Computed values

Calculations on a manganese atom occupying a silicon lattice site in NiSi (Pnma) with optB86b-vdW on r²SCAN geometries (remark: not checked against measurements) yield a solution energy (against bulk Mn and bulk Si) of 1.36 eV.
With DD-PBE0 on r²SCAN geometries, we obtain for a single interstitial Ru atom in a-AlN (q = +3, E_F = E_g/2 above the VBM, average of the lowest-energy sites of all cells) (remark: not checked against measurements; a learned potential made the glass; charge or spin leaves the guest in some cells) a solution energy (against a free Ru atom) of -0.90 eV.
With r²SCAN, we obtain for a titanium atom occupying a hafnium lattice site in HfN (Fm-3m) (remark: not checked against measurements) a solution energy (against bulk Ti and bulk Hf) of -0.05 eV.
Calculations on one Cl2 molecule in amorphous organosilicate dielectric (SiCOH) averaging 0.67 methyl groups per silicon atom (simulated as Si27C18O45H54) (most stable site in a single supercell, center 2.29 Å from the nearest unperturbed host atom, shortest guest–host distance d(Cl–O) = 2.71 Å) with r²SCAN on r²SCAN+rVV10 geometries (remark: not checked against measurements; the glass is a bond-switching model; for the intact gas, which may also react with the glass) yield a solution energy (from the free gas, negative if bound) of -0.14 eV.